Simulation summary

According to PBE, ordered In0.25Ga0.25Al0.5P (space group R3m, no. 160) has a shear modulus (Hill average) of 42.74 GPa, a Young's modulus (Hill average) of 107.6 GPa, an elastic constant C11 of 138.7 GPa, an elastic constant C12 of 45.64 GPa, an elastic constant C13 of 37.39 GPa and an elastic constant C33 of 150.9 GPa.
According to PET-MAD-S 1.6 (machine-learned potential), ordered Sc0.6Al0.2In0.2N (space group Cm, no. 8) has a shear modulus (Hill average) of 139.7 GPa, a Young's modulus (Hill average) of 340.9 GPa, a highest zone-centre vibration of the computed cell of 678.5 cm⁻¹, an energy of mixing from Sc3In2N5 and Sc3Al2N5 in the C2/m structure of 25.87 meV/atom, a Poisson's ratio (Hill average) of 0.220 and a longitudinal speed of sound in a polycrystal of 8.620 km/s.
At the PET-OMat-S (machine-learned potential) level, ordered SrAl0.25Ga0.75SiH (space group P3m1, no. 156) shows a shear modulus (Hill average) of 42.52 GPa, a Young's modulus (Hill average) of 99.89 GPa, an elastic constant C11 of 137.6 GPa, an elastic constant C12 of 32.10 GPa, an elastic constant C13 of 22.68 GPa and an elastic constant C33 of 63.85 GPa.
According to SevenNet-0 (machine-learned potential), Zn4SO3 (space group P-43m, no. 215) has a shear modulus (Hill average) of 33.16 GPa, a Young's modulus (Hill average) of 89.96 GPa, an energy of mixing from ZnO and ZnS in the F-43m structure of 81.17 meV/atom, a Poisson's ratio (Hill average) of 0.356, a longitudinal speed of sound in a polycrystal of 5.439 km/s and a transverse speed of sound in a polycrystal of 2.570 km/s.
At the PBEsol level, Sn2SiGe3N8 (space group Pm) shows a shear modulus (Hill average) of 59.13 GPa, a Young's modulus (Hill average) of 152.8 GPa, a highest zone-centre vibration of the computed cell of 913.2 cm⁻¹, an energy of mixing from SnGe2N4 and SnSi2N4 in the Pm structure of 11.07 meV/atom, a Poisson's ratio (Hill average) of 0.292 and a Vickers hardness (empirical estimate) of 8.929 GPa.
According to rigid-ion Morse (force field), scandium orthoaluminate (space group R3c, no. 161) has a shear modulus (Hill average) of 106.2 GPa, a Young's modulus (Hill average) of 272.9 GPa, an elastic constant C11 of 408.3 GPa, an elastic constant C12 of 170.7 GPa, an elastic constant C13 of 119.5 GPa and an elastic constant C33 of 302.5 GPa. In experiments on ScAlO3 (perovskite, Pnma), the shear modulus is 140 GPa (isotropic aggregate).
At the PET-OMat-S (machine-learned potential) level, ZnHg2Te3 (space group Imm2, no. 44) shows a shear modulus (Hill average) of 15.74 GPa, a Young's modulus (Hill average) of 41.05 GPa and a Poisson's ratio (Hill average) of 0.304.
At the MACE-MPA-0 (machine-learned potential) level, Ta3SeS3 (space group Cm, no. 8) shows a shear modulus (Hill average) of 61.07 GPa, a Young's modulus (Hill average) of 155.9 GPa and a highest zone-centre vibration of the computed cell of 363.6 cm⁻¹.
At the rigid-ion Morse (force field) level, BaSrTiSnO6 (space group Pmmm) shows a shear modulus (Hill average) of 90.87 GPa, a Young's modulus (Hill average) of 229.2 GPa, a highest zone-centre vibration of the computed cell of 751.4 cm⁻¹, a Poisson's ratio (Hill average) of 0.261, a longitudinal speed of sound in a polycrystal of 6.738 km/s and a transverse speed of sound in a polycrystal of 3.832 km/s.
According to PET-OMat-S (machine-learned potential), ordered Al0.75Ga0.25P0.25As0.5Sb0.25 (space group Cm, no. 8) has a shear modulus (Hill average) of 36.75 GPa, a Young's modulus (Hill average) of 92.16 GPa, a highest zone-centre vibration of the computed cell of 373.6 cm⁻¹, an energy of mixing from Ga4PAs2Sb and Al4PAs2Sb in the P-42m structure of 0.737 meV/atom, a Poisson's ratio (Hill average) of 0.254 and a Vickers hardness (empirical estimate) of 5.549 GPa.
At the PET-OMat-S (machine-learned potential) level, Ni4MoV (space group C2/m, no. 12) shows a shear modulus (Hill average) of 93.65 GPa, a Young's modulus (Hill average) of 244.9 GPa, a Poisson's ratio (Hill average) of 0.307, a longitudinal speed of sound in a polycrystal of 6.147 km/s, a transverse speed of sound in a polycrystal of 3.241 km/s and an elastic Debye temperature of 473.2 K.
At the rev-vdW-DF2 level, rocksalt lead monosulfide shows a shear modulus (Hill average) of 29.93 GPa, a Young's modulus (Hill average) of 75.33 GPa, an elastic constant C11 of 124.3 GPa, an elastic constant C12 of 15.76 GPa, an elastic constant C44 of 19.63 GPa and a Poisson's ratio (Hill average) of 0.258. Experiment gives it a shear modulus of 33 GPa (cubic, polycrystal, 293 K), a Young's modulus of 84 GPa (cubic, polycrystal, 293 K), a C11 of 127 GPa (rock salt, 300 K), a C12 of 29.8 GPa (galena, single crystal, 298 K), a C44 of 25 GPa (galena, single crystal, 298 K) and a Poisson's ratio of 0.27 (cubic, polycrystal, 293 K).